Simulation summary

* triclinic Cu3 O5 Sb1 Sr1 [#2]: DFT-r2SCAN total magnetic moment per atom 0.00 μB per atom
* tetragonal Cr1 Ga1 O3 P1 Sr2 [#129]: DFT-r2SCAN heat of formation -2.11 eV per atom
* Ba2HfIrO6 [P63/mmc]: DFT-r2SCAN density 8.76 g/cm3, E_hull (compound itself excluded from the hull) -3 meV per atom, cohesive energy per atom 6.22 eV per atom
* Cu3IrO5 [P21/c]: DFT-r2SCAN cell volume per atom 10.3 Å³/atom
* trigonal Fe6 Ge2 Mn2 Re1 Sc1 [#156]: r2SCAN with spin-orbit coupling in second variation r2SCAN orbital moment on the atom with the largest magnetic moment 0.020 μB
* orthorhombic Sr3 Te5 W1 [#47]: DFT-r2SCAN cell volume per atom 33.9 Å³/atom
* rhombohedral Bi2 Sn3 [#166]: r2SCAN+rVV10 heat of formation 0.08 eV per atom
* HgCdTeSe [Pmm2]: r2SCAN+rVV10 theoretical Eg (direct) 0.10 eV